Computed values

1. SrMnFeP2 in I-4m2: DFT (r2SCAN) Mn 3d orbital occupancy per atom 5.7, normalized first moment of the occupied Mn 3d projected density of states about E_F -3.38 eV, Fe 3d orbital occupancy per atom 6.8, normalized first moment of the occupied Fe 3d projected density of states about E_F -2.79 eV, P 3p orbital occupancy per atom 4.3, normalized first moment of the occupied P 3p projected density of states about E_F -3.88 eV
2. TaW in Cmmm: DFT (r2SCAN) Ta 5d orbital occupancy per atom 4.0, normalized first moment of the occupied Ta 5d projected density of states about E_F -2.05 eV, W 5d orbital occupancy per atom 5.0, normalized first moment of the occupied W 5d projected density of states about E_F -2.22 eV
3. Hf6MnTe2 in P-62m: DFT (r2SCAN) Hf 5d orbital occupancy per atom 3.2, normalized first moment of the occupied Hf 5d projected density of states about E_F -2.20 eV, Mn 3d orbital occupancy per atom 5.8, normalized first moment of the occupied Mn 3d projected density of states about E_F -2.31 eV, Te 5s orbital occupancy per atom 1.5, normalized first moment of the occupied Te 5s projected density of states about E_F -13.60 eV
4. Ag4NiTeO6 in P-1: r2SCAN+U Te 5p orbital occupancy per atom 1.3, normalized first moment of the occupied Te 5p projected density of states about the VBM -6.42 eV, O 2p orbital occupancy per atom 5.1, normalized first moment of the occupied O 2p projected density of states about the VBM -3.74 eV